DFT results

compound	symmetry	case	method	remark	theoretical E_gap [eV]	experiment
IrCr₃Zr₂	R-3m	in the Zr₂V₃Ir lattice	DFT-HSE06	-	0.00	-
BiBaO₂Br	I4mm	-	evGW0@r2SCAN	-	2.90	-
IrLiRb₂I₅Br	Cm	-	DFT-PBEsol	-	1.40	-
Al₂InN₃	I-4m2	at 10 GPa	DFT-HSE06	-	3.24	-
SnBaTe₂	R-3m	-	DFT-HSE06	-	1.81	-
ordered Mo₀.₂₅W₀.₇₅	Immm	in the TaW₃ lattice	OFR2	-	0.00	-
AlAgSe₂	P-4m2	-	rSCAN	-	1.26	AlAgSe2 (chalcopyrite, I-42d): band gap = 2.55 eV
Cd₂Si₂PSbAs₂	C2	-1% uniaxial deformation along [010]	DFT-HSE06	-	1.32	-
Si₆CSn₂Ge₃	C2	-	DFT-r2SCAN	doubtful: the gap is so narrow that the bands may be crossed or inverted	0.08	-
BiSbV2O8	P2	-	DFT-r2SCAN	-	2.73	-
Ag2ZnSnS2Se2	Fmm2	-	DFT (LDA)	-	0.00	-
GaO	F-43m	-	DFT-r2SCAN	-	0.00	-
CoBa₃N₂O	P4/mmm	-	LAK	doubtful: the gap is so narrow that the bands may be crossed or inverted	0.11	-
Au4Al	Cmmm	-	DFT-r2SCAN	-	0.00	Au4Al (cubic): band gap = 0 eV (metallic, no gap)
Cr₄MnCaSe₈	F-43m	-	HISS	-	1.64	-
Nb10FeCo	I4/mmm	-	r2SCAN+rVV10	-	0.00	-
In₄AsPBi₂	I-4	-	HISS	-	0.00	-
CrTaSiC₃	P3m1	in the TaMoSiC₃ lattice	DFT-HSE06	-	0.00	-
Ti5MoCo4	P4/mmm	-1.5% biaxial strain in the (110) plane	DFT-HSE06	-	0.00	-
MgBr₂	P6₃mc	in the MgCl₂ lattice	HSE06+D3(BJ)	-	6.13	unstrained MgBr2 (P-3m1): band gap = 8.2 eV
Ag3TiF7	R3m	+2% uniaxial strain along [11-20], other dimensions held	HSE12s	-	3.83	-
Be₂Ge₂PBiAs₂	C2	-	r2SCAN+D3(BJ)	-	0.39	-
Cs2Li3At5	C2/m	-	DFT-HSE06	-	3.71	-
PtCoY₂B	P4/mmm	(110)-plane biaxial strain: -1.5%	DFT-PBEsol	-	0.00	-